Computed values

Ir2PtNiSi4 (space group Pm), neutral iridium-site vacancy (V_Ir) (site 2 of 2), 32-atom cell, from the pure elements; r²SCAN (remark: doubtful: it includes the strain energy of another functional's geometry); defect formation enthalpy ΔHf: 2.68 eV
B6P (space group R-3m), neutral boron-site vacancy (V_B) (next to 5 B and 1 P), 28-atom cell, P-rich; MACE-MPA-0 (machine-learned potential); defect formation enthalpy ΔHf: 2.14 eV
Ti3CN2 (space group P-3m1), neutral titanium-site vacancy (V_Ti) (next to 3 C and 3 N), 24-atom cell, from the pure elements; GGA-PBE; defect formation enthalpy ΔHf: 5.29 eV
Ti2Si3C5 (space group P3m1), neutral interstitial lithium (Li_i), 30-atom cell, from the pure elements; GGA-PBE (remark: doubtful: the cells may differ in a second way, such as a distortion that only some of them made, so their differences needn't come from the stated change); defect formation enthalpy ΔHf: 1.12 eV
NbWGeSi3 (space group Amm2), neutral Si vacancy (next to 3 Ge, 3 Nb, 2 Si and 2 W), 36-atom cell, from the pure elements; PET-OMAD-S (machine-learned potential); defect formation enthalpy ΔHf: 2.33 eV
HfZrO4 (space group Pmmn), neutral antisite hafnium on the zirconium sublattice (Hf_Zr), 48-atom cell, from the pure elements; MACE-MPA-0 (machine-learned potential); defect formation enthalpy ΔHf: -0.61 eV
Ta3NbSi4C8 (space group P3m1), neutral antisite niobium on the silicon sublattice (Nb_Si) (site 2 of 4), 48-atom cell, from the pure elements; GGA-PBE; defect formation enthalpy ΔHf: 0.61 eV
SC16 GaAs (space group Pa-3), neutral As vacancy, 32-atom cell, As-rich; rSCAN (remark: doubtful: it includes the strain energy of another functional's geometry); defect formation enthalpy ΔHf: 2.68 eV
NbW2S6, neutral sulfur-site vacancy (V_S) (next to 1 Nb and 2 W) in a sheet, 27-atom cell, from the pure elements; r²SCAN; defect formation enthalpy ΔHf: 3.17 eV
MgSn2O4 (space group Imma), neutral antisite tin on the magnesium sublattice (Sn_Mg), 28-atom cell, from the pure elements; PBE+D3(BJ); defect formation enthalpy ΔHf: 3.45 eV
Mg6AuAg (space group P4/mmm), neutral gold-site vacancy (V_Au), 32-atom cell, from the pure elements; PET-OMat-S (machine-learned potential); defect formation enthalpy ΔHf: 2.18 eV
Ga2PSb (space group R3m), neutral Sb vacancy (site 1 of 2), 32-atom cell, from the pure elements; PET-OMAD-S (machine-learned potential); defect formation enthalpy ΔHf: 2.17 eV